Computed values

Compound	Space group	Method	Remark	Result
Pb4SnTeS4	R3m	DFT-r2SCAN	-	formation enthalpy -0.57 eV atom⁻¹
CsErS2	R-3m	DFT-HSE06	4f levels left out	calculated bandgap 3.00 eV